PdSe (P42/m): theory against experiment

Lattice constant c: calculated: GGA-PBEsol 6.914 Å; GGA-PBE 7.009 Å; r2SCAN meta-GGA 6.96 Å | experiment: 6.9 Å (tetragonal); 6.912 Å (B34, PdS type)
Lattice constant a: calculated: r2SCAN meta-GGA 6.79 Å; GGA-PBEsol 6.715 Å; GGA-PBE 6.838 Å | experiment: 6.727 Å (B34, PdS type); 6.73 Å (B34); 6.733 Å (B34, PdS type); 6.72 Å (tetragonal)
Density: calculated: r2SCANh 7.74 g/cm³; r2SCAN+rVV10 7.78 g/cm³; GGA-PBEsol 7.898 g/cm³; GGA-PBE 7.513 g/cm³; r2SCAN meta-GGA 7.68 g/cm³; HSE06 hybrid DFT 7.75 g/cm³ | experiment: 7.8 g/cm³
Band gap: calculated: HSE06 hybrid DFT 0.28 eV; vdW-DF-cx 0.00 eV; GGA-PBEsol 0.00 eV; OFR2 0.00 eV; DFT-LDA 0.00 eV; AM05 0.00 eV; HSE06 with spin-orbit coupling 0.28 eV; r2SCANh 0.26 eV; rSCAN 0.00 eV; optB86b-vdW 0.00 eV; r2SCAN+rVV10 0.00 eV; r2SCAN meta-GGA 0.00 eV; GGA-PBE 0.00 eV; RPBE 0.00 eV | experiment: 0.2 eV (B34, polycrystal, thermal gap, n-type)